First-principles data

At the HSE level, CsFeF4 [P4/mmm, No. 123] shows a calculated minimum direct energy gap of 4.96 eV and a theoretical density of 4.25 g/cc.

At the PBEsol+DMFT at 600 K with U = 8 eV level, K2NiF4-type Sr2CrO4 (u: 8.0, double counting: following, kelvin: 600) shows a percentage of magnetic-ion-derived states at the poorer edge of the DMFT gap Eg, reported as 0 if Eg is zero or set by a wide band of 0.0 %.

According to GGA-PBE, K2HgCl6 [Fm-3m] has a theoretical density of 3.17 g/cc, a signed distance to the hull of all other phases (positive above) of 127 meV atom⁻¹, an E_coh of 2.15 eV per atom and a density of states at the Fermi level of 0.82 per eV per atom.

At the HSE level, BaCaP6 [Cm, No. 8] shows a calculated band-gap energy of 0.32 eV.

At the r²SCAN level, Mn6Co6BP5 [P21/m, No. 11] shows a theoretical density of 7.10 g/cc, a signed distance to the hull of all other phases (positive above) of 23 meV atom⁻¹, an E_coh of 4.51 eV per atom and a density of states at the Fermi level of 0.31 per eV per atom.

According to r²SCAN, ScMgCuP2 [P3m1, No. 156] has a theoretical density of 3.68 g/cc, an E_coh of 4.24 eV per atom and a density of states at the Fermi level of 0.04 per eV per atom.

At the HSE level, BaYb2NiO5 [Immm] shows a net magnetization of 0.00 μB per atom.

According to HSE, MgCd(BF4)F3 [R-3, No. 148] has a calculated minimum direct energy gap of 7.84 eV.